DFT results

Within r2SCAN, monoclinic MnPr$_{2}$TlTe$_{5}$ (C2/m, no. 12) (remark: 4f moments left out) is found to have a maximum atomic magnetic moment μ$_{max}$ of 4.32 μB and a spontaneous magnetization of 0.00 T.

trigonal RhCo$_{2}$Li (P$\bar{3}$m1, no. 164) was studied in r2SCAN (remark: the magnetic order is undecided), where its maximum atomic magnetic moment μ$_{max}$ equals 2.04 μB, its spontaneous magnetization equals 0.96 T, its abs(P(E$_{F}$)) equals 54 % and its energy by which FM order is favored over the best competing order equals 1 meV per magnetic atom.

Within r²SCAN+U, tetragonal TiGa$_{2}$Fe$_{8}$MgO$_{16}$ (I$\bar{4}$2d, no. 122) is found to have a maximum atomic magnetic moment μ$_{max}$ of 3.97 μB, a spontaneous magnetization of 0.00 T and an energy by which FM order is favored over the best competing order of -12.2 meV per magnetic atom.

Within r²SCAN+U+rVV10, Cs2VO(SO4)2 (Cc) (remark: the magnetic order is undecided) is found to have a maximum atomic magnetic moment μ$_{max}$ of 0.71 μB, a spontaneous magnetization of 0.00 T and an energy by which FM order is favored over the best competing order of 0.0 meV per magnetic atom.

Within r2SCAN, tetragonal VTaTi$_{4}$Sr$_{5}$KN$_{12}$ (P4mm, no. 99) is found to have a maximum atomic magnetic moment μ$_{max}$ of 0.43 μB, a spontaneous magnetization of 0.00 T, an abs(P(E$_{F}$)) of 0.00 % and an energy by which FM order is favored over the best competing order of -50 meV per magnetic atom.

Within r²SCAN+rVV10, monoclinic RuO$_{7}$N$_{2}$ (C2/m, no. 12) is found to have a maximum atomic magnetic moment μ$_{max}$ of 0.53 μB, a spontaneous magnetization of 0.00 T and an energy by which FM order is favored over the best competing order of -54 meV per magnetic atom.

Within r2SCAN, TiFe2B4 (Immm) (remark: the magnetic order is undecided) is found to have a maximum atomic magnetic moment μ$_{max}$ of 2.25 μB, a spontaneous magnetization of 0.89 T, an abs(P(E$_{F}$)) of 9 % and an energy by which FM order is favored over the best competing order of 4 meV per magnetic atom.

Within r2SCAN, orthorhombic Mn$_{2}$VLa (Cmcm, no. 63) is found to have a maximum atomic magnetic moment μ$_{max}$ of 3.94 μB, a spontaneous magnetization of 0.01 T and an abs(P(E$_{F}$)) of 3 %.

Experiment gives Fe2Co2B (amorphous) a saturation magnetisation of 1.499 T. Fe2Co2B (C2/m) was studied in r2SCAN, where its maximum atomic magnetic moment μ$_{max}$ equals 2.90 μB, its spontaneous magnetization equals 1.97 T, its abs(P(E$_{F}$)) equals 41 % and its energy by which FM order is favored over the best competing order equals 21 meV per magnetic atom.

tetragonal FeB$_{2}$ (I4$_{1}$/amd, no. 141) was studied in r2SCAN, where its maximum atomic magnetic moment μ$_{max}$ equals 2.74 μB, its spontaneous magnetization equals 1.40 T, its abs(P(E$_{F}$)) equals 59 % and its energy by which FM order is favored over the best competing order equals 47.3 meV per magnetic atom.

monoclinic V$_{3}$SrSi$_{2}$ (P2/m, no. 10) was studied in r2SCAN, where its maximum atomic magnetic moment μ$_{max}$ equals 0.94 μB, its spontaneous magnetization equals 0.00 T, its abs(P(E$_{F}$)) equals 0.00 % and its energy by which FM order is favored over the best competing order equals -11 meV per magnetic atom.

Within r2SCAN, Fe7OsPt8 (I4/mmm) is found to have a maximum atomic magnetic moment μ$_{max}$ of 3.32 μB, a spontaneous magnetization of 1.31 T, an abs(P(E$_{F}$)) of 6 % and an energy by which FM order is favored over the best competing order of 31 meV per magnetic atom.

Within r2SCAN, Nb2Fe (I41/amd) is found to have a maximum atomic magnetic moment μ$_{max}$ of 2.40 μB, a spontaneous magnetization of 0.55 T, an abs(P(E$_{F}$)) of 9 % and an energy by which FM order is favored over the best competing order of 7 meV per magnetic atom.

Experiment gives TiGdO3 (Pnma) a saturation moment per atom of 1.16 μB (at high field, magnetization). Within r²SCAN+U, perovskite TiGdO$_{3}$ is found to have a maximum atomic magnetic moment μ$_{max}$ of 6.83 μB, a spontaneous magnetization of 1.18 T and an energy by which FM order is favored over the best competing order of -25 meV per magnetic atom.

tetragonal Ta$_{2}$O$_{7}$N (P4mm, no. 99) was studied in r²SCAN+rVV10, where its maximum atomic magnetic moment μ$_{max}$ equals 0.20 μB, its spontaneous magnetization equals 0.09 T, its abs(P(E$_{F}$)) equals 98 % and its energy by which FM order is favored over the best competing order equals 7 meV per magnetic atom.

Mo2O5 (Pc) was studied in r²SCAN+U, where its maximum atomic magnetic moment μ$_{max}$ equals 1.43 μB, its spontaneous magnetization equals 0.00 T and its energy by which FM order is favored over the best competing order equals -81 meV per magnetic atom.

cubic Be$_{3}$Mn (Pm$\bar{3}$m, no. 221) was studied in r2SCAN, where its maximum atomic magnetic moment μ$_{max}$ equals 1.70 μB, its spontaneous magnetization equals 0.00 T, its abs(P(E$_{F}$)) equals 0.00 % and its energy by which FM order is favored over the best competing order equals -15 meV per magnetic atom.

In the lab, FeS (hexagonal) shows an ordered moment of 4 μB (for Fe, neutron diffraction). tetragonal FeS (I$\bar{4}$m2, no. 119) was studied in r2SCAN (remark: the magnetic order is undecided), where its maximum atomic magnetic moment μ$_{max}$ equals 3.12 μB and its spontaneous magnetization equals 0.00 T.

tetragonal Al$_{3}$CrTi$_{4}$ (P4/mmm, no. 123) was studied in r2SCAN, where its maximum atomic magnetic moment μ$_{max}$ equals 3.22 μB, its spontaneous magnetization equals 0.00 T, its abs(P(E$_{F}$)) equals 0.00 % and its energy by which FM order is favored over the best competing order equals -4 meV per magnetic atom.

Within r²SCAN+rVV10, orthorhombic V$_{2}$Cr$_{2}$CdAgSe$_{8}$ (Imm2, no. 44) is found to have a maximum atomic magnetic moment μ$_{max}$ of 2.96 μB, a spontaneous magnetization of 0.34 T, an abs(P(E$_{F}$)) of 86 % and an energy by which FM order is favored over the best competing order of 23 meV per magnetic atom.

Within r²SCAN+U, orthorhombic MnLi$_{2}$GeO$_{4}$ (Pmn2$_{1}$, no. 31) is found to have a maximum atomic magnetic moment μ$_{max}$ of 4.07 μB, a spontaneous magnetization of 0.00 T and an energy by which FM order is favored over the best competing order of -4.1 meV per magnetic atom.

orthorhombic Fe$_{6}$CoNi$_{16}$Si$_{7}$O$_{40}$ (Imm2, no. 44) was studied in r2SCAN, where its maximum atomic magnetic moment μ$_{max}$ equals 3.81 μB, its spontaneous magnetization equals 0.67 T and its energy by which FM order is favored over the best competing order equals -91 meV per magnetic atom.

monoclinic Ti$_{5}$K$_{2}$Te$_{8}$ (Pm, no. 6) was studied in r2SCAN (remark: the magnetic order is undecided), where its maximum atomic magnetic moment μ$_{max}$ equals 1.22 μB and its energy by which FM order is favored over the best competing order equals 0.0 meV per magnetic atom.

Within r²SCAN+U, tetragonal spinel Fe$_{2}$CuO$_{4}$ is found to have a maximum atomic magnetic moment μ$_{max}$ of 3.97 μB and an abs(P(E$_{F}$)) of 100 %.

ScTi3O6 (Ia-3) was studied in r2SCAN (remark: the magnetic order is undecided), where its maximum atomic magnetic moment μ$_{max}$ equals 0.68 μB, its spontaneous magnetization equals 0.31 T, its abs(P(E$_{F}$)) equals 94 % and its energy by which FM order is favored over the best competing order equals 3 meV per magnetic atom.

Within r2SCAN, CaY3Co4C4 (P-42m) is found to have a maximum atomic magnetic moment μ$_{max}$ of 1.45 μB, a spontaneous magnetization of 0.00 T, an abs(P(E$_{F}$)) of 0.00 % and an energy by which FM order is favored over the best competing order of -66 meV per magnetic atom.

monoclinic Ti$_{6}$NiNa$_{2}$N$_{9}$ (C2/m, no. 12) was studied in r2SCAN, where its maximum atomic magnetic moment μ$_{max}$ equals 0.87 μB, its spontaneous magnetization equals 0.00 T and its energy by which FM order is favored over the best competing order equals -6 meV per magnetic atom.

triclinic MoVS$_{4}$F (P1, no. 1) was studied in r²SCAN+rVV10 (remark: the magnetic order is undecided), where its maximum atomic magnetic moment μ$_{max}$ equals 1.95 μB, its spontaneous magnetization equals 0.09 T and its abs(P(E$_{F}$)) equals 20 %.

Within r2SCAN, tetragonal ZnV$_{4}$Si$_{3}$ (I4/mcm, no. 140) (remark: the magnetic order is undecided) is found to have a maximum atomic magnetic moment μ$_{max}$ of 0.07 μB, a spontaneous magnetization of 0.04 T, an abs(P(E$_{F}$)) of 2 % and an energy by which FM order is favored over the best competing order of 0.0 meV per magnetic atom.

orthorhombic InCoCeCl$_{6}$ (Pnn2, no. 34) was studied in r²SCAN+U, where its maximum atomic magnetic moment μ$_{max}$ equals 2.69 μB and its spontaneous magnetization equals 0.00 T.

triclinic MnAcN$_{2}$ (P1, no. 1) was studied in r2SCAN, where its maximum atomic magnetic moment μ$_{max}$ equals 3.21 μB and its spontaneous magnetization equals 0.00 T.

Within r2SCAN, Ti4MoNi3 (Cmmm) (remark: the magnetic order is undecided) is found to have a maximum atomic magnetic moment μ$_{max}$ of 0.43 μB, a spontaneous magnetization of 0.00 T, an abs(P(E$_{F}$)) of 0.00 % and an energy by which FM order is favored over the best competing order of -0.4 meV per magnetic atom.